Simulation summary

CdHgTl₂Cl₂ [P4̄m2, no. 115] by r2SCAN+SOC (remark: doubtful: it includes the strain energy of another functional's geometry) -> excess enthalpy over a mechanical mixture of P4/nmm HgTlCl and P4/nmm CdTlCl -10.44 meV atom⁻¹
CdHg<sub>3</sub>Tl<sub>4</sub>Cl<sub>4</sub> [I-42m] by r2SCAN+SOC (remark: doubtful: it includes the strain energy of another functional's geometry) -> excess enthalpy over a mechanical mixture of P4/nmm HgTlCl and P4/nmm CdTlCl -4.971 meV atom⁻¹